DFT results

NH$_2$/NH-terminated amorphous Si$_3$N$_4$ (4.3 NH$_2$/nm², 4.3 NH/nm²), reaction Ru(dmbd)(CO)3 → RuC9H10O3(NH2)* (in which the surface's Si-N bond parts, with what it took from the surface in brackets; Ru(dmbd)(CO)3 = tricarbonyl(2,3-dimethylbutadiene)ruthenium), 1.16 nm² cell
functional: r2SCAN+rVV10
remark: one patch of a glass that a learned potential made; the slab has a lower form
d$_{TS}$(O–Si) of the bond formed in the reaction: 2.18 angstrom
d$_{TS}$(C–N) of the bond formed in the reaction: 1.52 angstrom
Si–N separation at the saddle point for the bond that breaks: 1.99 angstrom
lower bound on the saddle-point imaginary frequency: 155 cm-1